formula, space group, case, functional, remark, energy of formation [eV]
tetragonal Ag1 In2 Nb1, P4/mmm, "neutral vacant Ag site (Va_Ag), 32-atom supercell, referenced to the pure elements", optB88-vdW, doubtful: it includes the strain energy of another functional's geometry, 0.49
In4Ga4As3Sb5, Pmm2, "neutral Sb vacancy (site 5 of 5), 32-atom cell, from the pure elements", r²SCAN+D3(BJ), doubtful, 2.57
rhombohedral H4 La2 Po1, R-3m, "neutral Cu interstitial (Cu_i), 49-atom supercell, referenced to the pure elements", DFT-PBEsol, -, 1.26
rhombohedral Br6 Ge2 Pb1, R-3m, "neutral native Ge interstitial (Ge_i), 36-atom supercell, referenced to the pure elements", vdW-DF-C09, doubtful: it includes the strain energy of another functional's geometry, 2.30
rhombohedral C5 Nb1 Ta3 V1, R3m, "neutral vacant Ta site (Va_Ta) (site 2 of 3), 40-atom supercell, referenced to the pure elements", N12, doubtful: it includes the strain energy of another functional's geometry, 5.45
monoclinic Pt7 Ta1, C2/m, "neutral Ta antisite on the Pt site (Ta_Pt) (next to 9 Pt and 3 Ta), 32-atom cell, Ta-rich growth conditions", DFT-r2SCAN, -, -1.59
In2TeSe, P3m1, "neutral In vacancy (site 3 of 4), 32-atom cell, from the pure elements", r²SCAN+D3(BJ), -, 2.34
triclinic Mo2 N6 Ti1 Zr3, P-1, "neutral vacant N site (Va_N) (next to 1 Mo, 2 Ti and 3 Zr), 36-atom supercell, referenced to the pure elements", PET-OMAD-S (machine-learned potential), -, 3.43
Rb2AgCoCl6, Fm-3m, "neutral Ag-on-Rb antisite, 40-atom cell, from the pure elements", DFT (LDA), doubtful: it includes the strain energy of another functional's geometry, 4.53
hexagonal B1 Ge3 Ta5, P63/mcm, "neutral C interstitial (C_i), 36-atom supercell, referenced to the pure elements", BEEF-vdW, doubtful: it includes the strain energy of another functional's geometry, 2.77
ScZrP2, R-3m, "neutral Sc vacancy, 52-atom cell, from the pure elements", DFT-PBEsol, doubtful, 4.28
trigonal Ca3 Cu1 In3 Si2, P31m, "neutral Si antisite on the In site (Si_In), 27-atom supercell, referenced to the pure elements", r²SCAN+D3(BJ), -, 0.70
monoclinic Ni1 Si8 Ti5 Zr2, Pm, "neutral vacant Zr site (Va_Zr) (5-fold site), 32-atom supercell, referenced to the pure elements", GAM, doubtful: it includes the strain energy of another functional's geometry, 5.66
triclinic Cl1 I1 Nb1 Se2, P-1, "neutral I antisite on the Cl site (I_Cl), 30-atom supercell, referenced to the pure elements", rVV10, -, 0.95
monoclinic Ag1 Cu8 In3, Cm, "neutral vacant Cu site (Va_Cu) (site 2 of 4), 36-atom supercell, referenced to the pure elements", DFT-PBEsol, -, 0.97
tetragonal Ca2 Cu4 P5 Pd2, I4/mmm, "neutral vacant Pd site (Va_Pd), 26-atom supercell, referenced to the pure elements", DFT-r2SCAN, -, 0.77